DFT results

BaB5O7N (P2_1, #4) | r²SCAN | Debye mean of the sound speeds 6.35 km/s | highest sound speed in any direction 9.67 km/s | lowest sound speed in any direction 5.40 km/s | acoustic impedance of a polycrystal 41.8 MRayl | least lattice thermal conductivity at 300 K by Cahill's model 1.78 W/(m K)